Simulation summary

uncharged 180° wall between polar domains in SnS-structured monolayer SiS, supercell of 10 cells with a pair of walls, initialized on a top-metal row; DFT (LDA) (remark: not checked against measurements; the wall may be at a saddle, and functionals differ widely); DW energy EDW (negative if the striped state is preferred) 257.68 meV/Å; wall width w from the largest gradient between rows 3.9 Å; polar displacement ratio u_max/u0 (peak between walls over uniform layer) 1.06
model 2 of an Cl-containing O vacancy near the interface of SiO2 on Si(001), 0.8 angstroms inside the silicon from interface 1; DFT-HSE06 (remark: one site in one model); total spin moment in charge state +1 0.00 μ_B; length of the shortest bond formed by the Cl atom, with Si, charge state +1 2.229 Å; atomic charge of Cl in the intrinsic atomic orbital basis, charge state +1 -0.12 e
zircon (ZrSiO4), nearest-neighbor Al_Si–P_Si pair, minimum-energy configuration at every charge state; HSEsol (remark: not checked against measurements); ε(0/+) − Ev 0.34 eV; pressure derivative of the (+1/0) level position above the valence-band maximum -4 meV/GPa; pressure coefficient of EC − ε(+1/0) 29 meV/GPa
3C-SiC, Ni_Si, 3C polytype, charge 0, spin 1, about Cs symmetry, nucleus: Si with 4 C at 1.88 to 1.90 Å, 3.1 Å from the atom with the most spin, mean of 2 alike; DD-PBE0 on HSE06 geometries; net spin within the atom's Voronoi cell 0.009 electrons
alpha-AlF3(11-20), reaction Al(C2H5)3* → Al vacancy + Al(C2H5)3(g) at a top Al atom (originally bonded to 5 F), surface area of 1.39 nm² per cell; RPBE//r2SCAN+rVV10 (remark: not checked against measurements; a state may be metastable); energy cost of releasing the etch product from the surface into the gas phase -0.15 eV
Zn_Al point defect close to the interface of amorphous Al2O3 on amorphous InGa3Zn2O8, 0.2 Å into the amorphous InGa3Zn2O8 from interface 1, at a site bonded to 5 O, Fermi level at the VBM of amorphous InGa3Zn2O8, against hcp Zn and fcc Al; DFT-HSE06 (remark: one site in one model; a hybrid's energy for a metal is a doubtful reference; not checked against measurements); ΔHf (q = +1) 5.13 eV; ΔHf (q = 0) 6.40 eV; ΔHf (q = -1) 7.21 eV
polar Pca2_1 ZrO2(001) slab between the (110) faces of two tungsten electrodes shorted together, 8 cation planes thick, bcc W strained to fit the film, abrupt single-domain model, polarization counted from cubic fluorite, with 1 O removed for each outermost cation at its top interface, polarized toward the top interface; RPBE on r2SCAN+rVV10 geometries (remark: not checked against measurements); out-of-plane electric field in the film (negative when opposite to the polarization) -4.5 MV/cm
AlN, nearest-neighbor Hf_Al–Li_Al pair, charge -1, atom: Li with 4 N at 1.98 to 2.08 Å, part of the defect; PBEsol ΔSCF on r2SCAN geometries (remark: such values missed their lab check, which had only other elements); Li 1s core-level shift with respect to Li_Al in the -2 charge state 0.60 eV